Simulation summary

rhombohedral PN5S3F2(05-51) surface [R3m, rhombohedral] / r²SCAN+rVV10 / specific surface energy: 0.15 J/m2